1. WSSe (space group P-3m1), sheet, 4 layers: PBE+D3(BJ) m_e* 0.54 m_0
2. SnSi3O8 (space group C2): BLYP m_e* 0.75 m_0
3. MoO3-II (space group P21/m): rev-vdW-DF2 m_e* 0.99 m_0
4. YSc3In4Al4N12 (space group P3m1): GGA-PBEsol m_e* 0.53 m_0